Calculated properties

## Ba2SrPd4Sn3 (space group P-4m2)
r²SCAN results
plasma frequency ω_p: 2.89 eV
RMS Fermi velocity: 3.73 ×10⁵ m/s
product of electrical resistivity ρ and carrier mean free path λ: 23.9 ×10⁻¹⁶ Ω m²
smallest intraband plasma frequency: 1.82 eV
largest principal value of ω_p: 3.30 eV
ρλ product along the best axis: 18.8 ×10⁻¹⁶ Ω m²

## monoclinic Li2SO4
HSE results
calculated band-gap energy: 8.14 eV

## orthorhombic S8O (space group No. 29)
r2SCAN+rVV10 results
S 3p orbital occupancy per atom: 3.7
centre of gravity of the occupied S 3p states with respect to the top of the valence band: -3.04 eV
O 2p orbital occupancy per atom: 4.7
centre of gravity of the occupied O 2p states with respect to the top of the valence band: -3.92 eV

## orthorhombic AgClO4·H2O (space group No. 61)
r2SCAN+rVV10 shifted to the HSE06 gap results
energy at which direct absorption first reaches 1 per micrometre: 6.07 eV
calculated absorption onset relative to the band gap: 1.11 eV
energy at which direct absorption first reaches 10 per micrometre: 7.94 eV
direct absorption coefficient at 589 nm: 0.00 per μm
η_max of an ideal 0.5 μm thick solar cell (direct transitions only): 0.0 %

## tetragonal Mg-Zn-Ga compound Mg2ZnGa9 (space group No. 123)
r²SCAN results
average Bader volume per Mg atom: 6.2 Å³
average Bader volume per Zn atom: 15.3 Å³
average Bader volume per Ga atom: 20.2 Å³

## AgCd2GaS4 (space group I-42m)
r²SCAN results
Ag 4d orbital occupancy per atom: 9.9
centre of gravity of the occupied Ag 4d states with respect to the top of the valence band: -2.62 eV
Cd 4d orbital occupancy per atom: 10
centre of gravity of the occupied Cd 4d states with respect to the top of the valence band: -7.96 eV
Ga 4s orbital occupancy per atom: 0.9
centre of gravity of the occupied Ga 4s states with respect to the top of the valence band: -8.13 eV

## cubic Mn-Al compound Mn3Al (space group No. 225)
r²SCAN results
λ at the reflectance dip: 540 nm
reflectance at the dip: 34 %

## Ba3Lu2IrO9 (space group P-3m1)
r²SCAN results
spacing between the uppermost valence band and the next one of like spin: 0.00 eV